With DFT-r2SCAN, we obtain for CdHgGe2P3As in P1 a hole mass (harmonic mean over directions) of 0.103 m_e.

With SOGGA, we obtain for Mo3GaC2 in P63/mmc a computed band gap of 0.00 eV.